compound & space group & system & theory & remark & result \\
\hline
PbCaAg$_{2}$Br$_{6}$ & No. 146 & - & vdW-DF & - & min. optical phonon freq. at Γ (imag. as negative) 30.38 cm⁻¹ \\
Sn$_{2}$Pb$_{3}$MgTe$_{6}$ & No. 156 & - & r2SCAN meta-GGA & without LO-TO splitting & highest-frequency Γ mode without LO–TO splitting 200 cm⁻¹ \\
NbTa$_{2}$AsP$_{2}$ & No. 38 & -1% uniaxial strain along [001] & HSE06 hybrid DFT & - & N(E) within ~0.2 eV of E$_{F}$ 0.132 states/eV per atom; ΔE vs. the undeformed cell 1.088 meV atom⁻¹; uniaxial stress (tension positive) -2.335 GPa \\
LaYO2 & R-3m & at 4.5 GPa & r2SCAN meta-GGA & - & lattice constant a 3.787 Å; lattice parameter c 19.35 Å; ρ 5.387 g/cm^3; average nearest-neighbor distance 2.223 Å; smallest first-neighbour distance of yttrium 2.153 Å; longest center-to-vertex distance in the Y coordination polyhedron 2.153 Å \\
ordered Cd$_{0.5}$Hg$_{0.5}$S & No. 26 & - & r²SCANh & - & calculated lowest direct band-gap energy E$_{dir}$ 1.249 eV \\
half-Heusler IrNbGe & - & - & HSE06 hybrid DFT & - & calculated lowest direct band-gap energy E$_{dir}$ 2.007 eV; hole eff. mass (directional harmonic avg.) 0.614 m_0 \\
Ni4ZnCuAl2 & Cmmm & - & HSE06 hybrid DFT & - & min. optical phonon freq. at Γ (imag. as negative) 94.15 cm⁻¹ \\
LaAuAl6 & P4/mmm & - & r2SCAN meta-GGA & - & mean atomic volume 20.0 A^3/atom \\
InTlBa$_{2}$Br$_{5}$Cl & No. 1 & on the lattice of Sr2TlInBr5Cl & GW (G₀W₀@PBEsol) & - & calculated lowest direct band-gap energy E$_{dir}$ 4.943 eV \\
In$_{2}$AlGaSbAs$_{3}$ & No. 25 & - & HSE06 hybrid DFT & - & calculated energy gap 0.83 eV \\
Au$_{2}$AgTeSe$_{3}$I & No. 8 & +3% uniaxial strain along [001], other dimensions held & GGA-PBEsol & - & ΔE vs. the undeformed cell 2.196 meV atom⁻¹; uniaxial stress (tension positive) 0.868 GPa \\
CuRu & No. 141 & - & HSE12s+SOC & - & calculated energy gap 0.00 eV \\
Al$_{5}$GaPAs$_{5}$ & No. 156 & -1.2% biaxial strain in the (0001) plane & DD-r²SCANH & - & calculated lowest direct band-gap energy E$_{dir}$ 2.541 eV \\
LiC$_{2}$Se$_{2}$ & No. 12 & - & r²SCAN+D3(BJ) & - & calculated energy gap 0.84 eV \\
BiLaLi$_{2}$Se$_{2}$S$_{2}$ & No. 10 & - & DFT-LDA & - & mean atomic volume 22.2 A^3/atom \\
Ge$_{5}$Si$_{2}$C & No. 156 & - & r2SCAN meta-GGA & - & N(E) within ~0.2 eV of E$_{F}$ 0.061 states/eV per atom \\
BaSrCaFeO5 & Imm2 & at 4 GPa & GGA-PBEsol & without LO-TO splitting & highest-frequency Γ mode without LO–TO splitting 600 cm⁻¹ \\
dinickel boride & No. 140 & - & GGA-PBEsol & - & min. optical phonon freq. at Γ (imag. as negative) 159.2 cm⁻¹ \\
HfZrRh2P2 & R3m & - & GGA-PBEsol & - & bulk modulus 177 GPa \\
ZrSi2 & Cmcm & - & WC & - & N(E) within ~0.2 eV of E$_{F}$ 0.232 states/eV per atom \\
BaRuN & P42/mmc & - & GGA-PBEsol & - & mean atomic volume 20.2 A^3/atom \\
YMnNiGe2 & F222 & - & PBEsol+DMFT & - & calculated energy gap 0.00 eV \\
ZnAu$_{2}$LaGe & No. 119 & - & PET-OMat-S (machine-learned potential) & - & E$_{form}$ -0.58 eV/atom \\
Ta$_{4}$Zr$_{4}$SiGe$_{3}$ & No. 107 & - & r2SCAN meta-GGA & - & mean atomic volume 18.5 A^3/atom \\